First-principles data

Formula  Space group  Method  Directionally averaged hole effective mass (harmonic mean) [m₀]
BeCdSi2P4  I-4, tetragonal  LMBJ  0.389